[DFT-PBEsol] PdAu₂Zn₅ in C2/m, no. 12: electronic DOS in a window of about ±0.4 eV centered on the Fermi energy = 0.233 states/eV per atom
[DFT-r2SCAN] Ru₇Co₃ in P6̄m2, no. 187: unit-cell edge length a = 2.671 angstrom, c lattice constant = 20.74 angstrom
[DFT-HSE06] (110) Ni₅CuAl₄ surface in P4/mmm, no. 123, 8.1 Å slab: workfunction = 4.8 eV
[HISS] Pt2SSe3, sheet: ionisation energy = 6.6 eV
[HISS] (010) ordered Ga₀.₂₅Al₀.₇₅P₀.₅Sb₀.₅ surface in Cm, no. 8, 8.2 Å slab: ionisation energy = 5.9 eV
[DFT-PBEsol] Li₅PbNb₂O₈ in P2, no. 3, near configuration (remark: doubtful: the moment doesn't fit the electron count, so bands are partly filled on this k-mesh): net magnetic moment of the simulation cell (spin only) = 0.665 μ_B, largest on-site spin moment = 0.058 μ_B
[PET-OMat-S (machine-learned potential)] IrCo₂Ni₂Al₅ in P4mm, no. 99: atomic volume = 12 Å³/atom
[rev-vdW-DF2] (001) lithium superoxide surface in Pa3̄, no. 205, 12.0 Å slab (remark: doubtful: it includes the strain energy of another functional's geometry): surface formation energy = -0.1 J m-2